Calculated properties

Calculations on BaSrSi2N4(100) in Pbcm, #57 with r²SCAN+rVV10 yield an ionisation energy I at the semilocal level of 1.24 eV and an electron affinity (semilocal DFT) of -1.99 eV.
With r²SCAN+rVV10, we obtain for LiAl2SbTe2(001) in I-4m2, #119 an ionisation energy I at the semilocal level of 3.98 eV and an electron affinity (semilocal DFT) of 2.35 eV.
Calculations on BiInHf2Ti4O16(010) in P2/c, #13 with r²SCAN+rVV10 yield an ionisation energy I at the semilocal level of 8.00 eV and an electron affinity (semilocal DFT) of 6.04 eV.
With r²SCAN+rVV10, we obtain for Cs5AsS4(010) in Cmc21, #36 an ionisation energy I at the semilocal level of 3.27 eV and an electron affinity (semilocal DFT) of 1.25 eV.
With r²SCAN+rVV10, we obtain for CdCl2·H2O(001) in C2/m, #12 (remark: about 1.2 eV less on a face of like energy) an ionisation energy I at the semilocal level of 8.29 eV and an electron affinity (semilocal DFT) of 7.50 eV.
With r²SCAN+rVV10, we obtain for CsAl7Sb4As2Te2(001) in I-4m2, #119 an ionisation energy I at the semilocal level of 1.51 eV and an electron affinity (semilocal DFT) of 0.26 eV.
Calculations on the (001) surface of LiCd2InS4 in P2/m (atoms: relaxed in HSE06) with r²SCAN+rVV10 yield an ionisation energy I at the semilocal level of 6.93 eV and an electron affinity (semilocal DFT) of 5.13 eV.
With r²SCAN+rVV10, we obtain for the (20-1) surface of Hg2(SO4)F2 in C2/c an ionisation energy I at the semilocal level of 7.83 eV and an electron affinity (semilocal DFT) of 6.35 eV.
Calculations on CaCdGe2N4(110) in I-4, #82 (against: water) with r²SCAN+rVV10 (remark: from the mean of two faces 1.3 eV apart) yield an ionisation energy I at the semilocal level of 5.41 eV and an electron affinity (semilocal DFT) of 3.51 eV.
Calculations on Tl4Al2SiTe2S5(10-2) in P-1, #2 with r²SCAN+rVV10 yield an ionisation energy I at the semilocal level of 4.41 eV and an electron affinity (semilocal DFT) of 3.44 eV.
Calculations on the (0001) surface of MgAs2O6 in P-31m with r²SCAN+rVV10 yield an ionisation energy I at the semilocal level of 6.67 eV and an electron affinity (semilocal DFT) of 2.60 eV.
With r²SCAN+rVV10, we obtain for Li6Nb5WOF35(001) in P1, #1 an ionisation energy I at the semilocal level of 10.22 eV and an electron affinity (semilocal DFT) of 5.33 eV.
With r2SCAN, we obtain for Tm7P3S6(2-1-12) in P-31m, #162 (against: TiO2) (remark: 4f levels left out) an ionisation energy I at the semilocal level of 4.84 eV and an electron affinity (semilocal DFT) of 4.07 eV.
With r2SCAN, we obtain for the (0001) surface of LaHfTaO6 in P312 (against: SiC) (remark: about 2.2 eV more on a face of like energy) an ionisation energy I at the semilocal level of 5.21 eV and an electron affinity (semilocal DFT) of 0.41 eV.
With r2SCAN, we obtain for the (22-1) surface of LuBi2ScO8 in C2/c an ionisation energy I at the semilocal level of 7.59 eV and an electron affinity (semilocal DFT) of 6.27 eV.
With r²SCAN+rVV10, we obtain for MgWMoN4H2(0001) in P3m1, #156 an ionisation energy I at the semilocal level of 1.89 eV and an electron affinity (semilocal DFT) of 0.88 eV.